DFT results

Calculations on CsCd4As3 (space group No. 123) with HSE yield a calculated VBM–CBM gap of 0.84 eV. Calculations on Na2Ca3AuSb3 (space group No. 38) with HSE yield a V/N of 27.3 Å³/atom. Calculations on AgCuI2 (space group No. 122) with r2SCAN+D4, averaged at 300 K yield an average effective mass of holes of 0.96 m_0. With r²SCAN, we obtain for MgCdSn2O6 (space group Amm2) an electron band mass of 0.23 m_0. With r²SCAN, we obtain for ThZrB4 (space group P6/mmm) an electrical resistivity due to phonon scattering at 300 K in the direction of highest conductivity, calculated with r²SCAN of 7.98 μΩ cm, a r2SCAN electrical resistivity anisotropy ratio (max/min) of 1.09, a phonon-limited resistivity at 77 K from the Ziman formula (r2SCAN) of 0.69 μΩ cm, a temperature coefficient of the phonon-limited resistivity at 300 K in r2SCAN of 0.482 % per K, a Drude momentum relaxation time at T = 300 K calculated with r²SCAN of 51.5 fs and a plasma energy ħω_p (r2SCAN) of 3.40 eV. Calculations on chrysoberyl (BeAl2O4) with r²SCAN yield a crystal density of 3.71 g/cm^3, an E_hull (compound itself excluded from the hull) of -16 meV/atom and an atomisation energy per atom of 6.42 eV/atom. Experimentally, it has a density of 3.71 g/cm³ (chrysoberyl, single crystal, specific gravity). With G0W0 with spin-orbit coupling, we obtain for RbBa4Bi3O (space group No. 140) a calculated VBM–CBM gap of 1.50 eV. With DD-r2SCANH with spin-orbit coupling, we obtain for ScSI (space group Pmmn) a calculated VBM–CBM gap of 2.82 eV. With r²SCAN, we obtain for Ti2CH (space group No. 166) a crystal density of 4.45 g/cm^3, an E_hull (compound itself excluded from the hull) of 16 meV/atom, an atomisation energy per atom of 5.62 eV/atom and a density of states at the Fermi level of 0.44 per eV per atom. Calculations on rocksalt MnTe (space group No. 225) with r2SCAN+rVV10 yield an electron band mass of 0.29 m_0. With r2SCAN+rVV10, we obtain for Ru2CuSb (space group No. 225) a crystal density of 11.21 g/cm^3, an E_hull (compound itself excluded from the hull) of 158 meV/atom, an atomisation energy per atom of 5.03 eV/atom and a density of states at the Fermi level of 1.07 per eV per atom. Calculations on Sr(SCN)2 (space group No. 15) with r²SCAN (remark: without LO-TO splitting) yield a highest optical phonon frequency at Γ of 2091 cm^-1. With r²SCAN, we obtain for Li3Cu3N2 (space group No. 155) a V/N of 13.5 Å³/atom. Calculations on K2PtH2 (space group Fddd) with r²SCAN yield a formation energy per atom of -0.34 eV/atom. With r2SCAN+rVV10, we obtain for K2CdI2F2 (space group No. 139) a lowest zone-centre optical mode frequency of 44 cm^-1 and a maximum phonon frequency ω_max at Γ (with NAC) of 331 cm^-1. With HSE, we obtain for CsSbS2 (space group C2/c) a calculated minimum vertical gap between the valence and conduction bands of 2.55 eV.